Calculated properties

| Crystal | Symmetry | Case | Functional | Remark | Result |
|---|---|---|---|---|---|
| AlIn2P2Sb (010) | Imm2 | 8.6 Å thick film | CHGNet 0.3.0 (machine-learned potential) | - | E_surf 0.22 J m-2 |
| TaMoS2Se2 | P-6m2 | Sb substituting for S, under -3% of biaxial strain in the (0001) plane (on the ordered crystal's own axes), 1 in 8 | PBE+D3(BJ) | - | a 3.186 angstrom; c lattice constant 12.54 angstrom; mean dopant–neighbour distance over the 3 closest atoms 2.747 angstrom; ΔV_atom/V_atom 0.462 % |
| HfSSe | P3m1 | sheet, 1 layer | PBE0@PBE | doubtful: the k-mesh, or the interpolation on it, may be too coarse | calculated band gap 2.23 eV |
| SnHf3O8 | C2/m | - | PBE | - | density ρ 8.522 g/cc; mean NN distance 2.092 angstrom; a 9.709 angstrom; lattice constant b 6.467 angstrom; c lattice constant 4.855 angstrom; lattice angle β of the conventional cell 90.35 degrees |